With r²SCAN, we obtain for Al substituting for Sn (5-fold site) in Sr2MgIr4Sn3 [P-4m2] (16.7% Al) an electronic DOS in a window of about ±0.4 eV centered on the Fermi energy of 0.376 states/eV per atom.

With EAM (force field), we obtain for Pt2Pd7 [P-62m] (remark: without LO-TO splitting) a top zone-centre optical mode of 198 cm^-1.